First-principles data

The (130) surface of YNiAg [Cmcm] (no spin) was studied in DFT-r2SCAN, where its surface formation energy equals 1.13 J m-2.
AlCo16Ca3O32 [C2, monoclinic] was studied in r²SCAN+U, where its compression modulus equals 115 GPa.
F_i in RuAlO4 [P21/c, monoclinic] was studied in DFT-r2SCAN, where its Δμ_tot of the cell upon incorporation of a single F atom equals 1 μB.
SrNaP [P-62m, hexagonal] was studied in DFT-HSE06, where its calculated Eg equals 2.00 eV.
Within derived from HSE06, and from the study of self-trapping (r²SCAN+rVV10, with the carrier's self-interaction removed), with any spin-orbit correction, MgHfB2O6 [R-3, rhombohedral] is found to have a calculated band gap (including any spin-orbit correction) minus the self-trapped hole level depth of 4.58 eV.
Within DFT-r2SCAN, Al2CaO4 [P21/m, monoclinic] is found to have a shear modulus of 100 GPa and a Young's modulus of elasticity of 251 GPa.
GdCo2Si2 [I4/mmm] was studied in DFT-r2SCAN, where its average energy of a set of vacancies equals 2.45 eV.
Within r²SCAN+U, neutral V_O in Ti3FeBa2Na2Si4O18 [P1, triclinic] is found to have a M_tot(with vacancy) − M_tot(pristine) of -2 μB.
Within r²SCAN, from the Fermi surface, VIr2 [I41/amd] is found to have a direction-averaged plasma frequency of 4.01 eV.
Within r²SCAN+rVV10, InZnFe6N2 [Fm-3m, cubic] (remark: the magnetic order is undecided) is found to have a largest local moment of 2.21 μB, a saturation magnetic polarisation Js of 1.40 T, a spin polarization ratio at the Fermi energy (absolute value) of 79 % and an energy gain of the FM state over the most stable alternative spin configuration of 1 meV per magnetic atom.
Within r²SCAN+rVV10, chalcopyrite InAgS2 [I-42d, tetragonal] is found to have a calculated Eg^dir of 0.79 eV. As measured, it has a band gap of 1.9 eV (chalcopyrite).
VCu8Ba15O24 [C2, monoclinic] was studied in r²SCAN+U, where its largest local moment equals 0.71 μB and its saturation magnetic polarisation Js equals 0.01 T.